First-principles data

| Compound | Symmetry | Case | Method | Electron affinity χ [eV] |
|---|---|---|---|---|
| BaRuPtO$_6$(11$\bar{2}$0) surface | P312, #149 | t$_{film}$ = 5.3 Å | GGA-PBEsol | 5.63 |